Calculated properties

When PtHgSi (space group F-43m) is calculated with DFT (PBEsol), the volume is 19.2 Å³ per atom.
We ran DFT (PBE) on In6PSb5 (space group P-4m2) and found that its volume is 34.7 Å³ per atom.